Simulation summary

1. low-density non-crystalline InGaZnO4 (mass density 5.53 g/cm³), O atom (bonded to 2 In and 1 Ga; 1.94 Å from the defect) at interstitial H (charge -1; as a hydroxyl; nearest metals In at 2.6 Å, In at 2.7 Å, In at 2.9 Å, Ga at 3.1 Å and In at 3.3 Å): LAK on r2SCAN geometries (remark: such values missed their lab check; a learned potential made the glass; metals trap two of the electrons, and in HSE06 such forms are almost never as stable as charge +1) nuclear quadrupole coupling constant C_Q of ¹⁷O 3.84 MHz
2. gaseous TaCl3(OH)⁻, singlet, anion of: trichloro(hydroxo)tantalum: ωB97X-D3(BJ) vibrational zero-point energy 0.438 eV, lowest harmonic vibrational frequency 46 cm^-1, highest normal-mode frequency (harmonic) 3950 cm^-1
3. dissociative electron ionisation of an isolated ZrHCl2 molecule into ZrCl2⁺, atomic hydrogen and 2 outgoing electrons: r2SCAN-D4//ωB97X-D3(BJ) (remark: not checked against measurements) thermochemical threshold Eth(0 K) 10.20 eV
4. HfCl2(NSi2H6) + Cl⁻ channel of DEA to gaseous HfCl3(NSi2H6): ωB97M-V//ωB97X-D3(BJ) (remark: not checked against measurements) thermochemical threshold Eth(0 K) 1.71 eV
5. α-cristobalite SiO2(101) with 4.9 F per nm², after adsorbing 1.2 HF per nm², reaction HF(g) → HF(surface, split or whole), 1.63 nm² cell: r2SCAN+rVV10 (remark: not checked against measurements; a rebuilt layer, which a real surface needn't reach) avg. reaction energy, zero to current coverage -0.51 eV, incremental reaction energy, averaged from 0.6 per nm² up to this coverage -0.55 eV
6. In-Ga-O in the amorphous phase (In:Ga at. ratio 1:5), Ga atom (bonded to 5 O; to 6 O without the defect; 2.47 Å from the defect) at interstitial H (charge -1; as a hydroxyl; nearest metals Ga at 2.5 Å, In at 2.5 Å, Ga at 2.5 Å, Ga at 2.8 Å and In at 2.9 Å): HSE06 on r2SCAN geometries (remark: such values missed their lab check; a learned potential made the glass; metals trap two of the electrons, and in HSE06 such forms are almost never as stable as charge +1; the sign means little, as η is near 1) C_Q (e²qQ/h) of ⁷¹Ga -26.9 MHz
7. silicon vacancy (V_Si) in the vicinity of the Si(001)-HfO2 interface, Si side of interface 1 (upper Si(001) face adjoining HfO2), depth 3.1 Å, site with 4 Si neighbors: DFT (r2SCAN) (remark: one site in one model; includes a wider rearrangement of the stack; the carrier is trapped on other atoms nearby; not converged with the cell's size; the same calculation in HSE06 missed its lab check) thermodynamic transition level ε(+2/+1) relative to the Si valence band maximum 0.38 eV
8. V_Ir at the Si-terminated (011) surface of MnP-type IrSi, most stable termination, unreconstructed: RPBE (remark: the same calculation in r2SCAN missed its lab check on pure metals' adatoms; the perfect crystal would probably distort at 0 K; a lower path may exist; the crystal distorts easily, so it may depend on the cell; may not be converged with the cell's size) Q∥ (E_f + Em) for diffusion parallel to [100], stoichiometric crystal at 300 °C 3.36 eV, total activation energy of diffusion (E_form + E_mig), direction perpendicular to [100], stoichiometric crystal at 300 °C 3.94 eV
9. gas-phase reaction Cl2 → 2 Cl: ωB97M(2)//PBE0-D3(BJ) (remark: not checked against measurements) molar reaction enthalpy at 298 K 233.9 kJ/mol
10. amorphous In-Ga-Zn-O (In:Ga:Zn = 10:1:1), O atom (bonded to 4 In; 2.93 Å from the defect) at an O vacancy holding one H (charge +1; as H on metal; the missing O was bonded to 3 In; nearest metals In at 1.9 Å, In at 2.2 Å, In at 2.8 Å, In at 3.3 Å and In at 3.6 Å): LAK on r2SCAN geometries (remark: such values missed their lab check; a learned potential made the glass) nuclear quadrupole coupling constant C_Q of ¹⁷O 2.88 MHz
11. wurtzite AlN with Be on 16.7% of the cation sites and Sn on 16.7% of the cation sites, stress-free, one quasi-random Al32Be8Sn8N48 cell, single domain: DFT (PBEsol) (remark: not checked against measurements) piezoelectric coefficient e33 1.48 C/m², piezoelectric coefficient e31 -0.61 C/m², piezoelectric coefficient e15 -0.33 C/m², e31,f -1.07 C/m²
12. reaction Ti(CH3CH(CH2)CH3)(N(CH3)2)2Cl* + H* → Ti(N(CH3)2)2Cl* + CH3CH(CH3)CH3* on Al-terminated Al3Ti(110): harmonic transition-state theory on RPBE//rev-vdW-DF2 log10 of the site-normalized forward rate constant in s⁻¹ at unit coverages, 200 °C 11.5, log10 of the site-normalized forward rate constant in s⁻¹ at unit coverages, 300 °C 11.9, log10 of the site-normalized forward rate constant in s⁻¹ at unit coverages, 400 °C 12.1, log10 kb (s⁻¹ per site, unit coverages) at 300 °C -6.1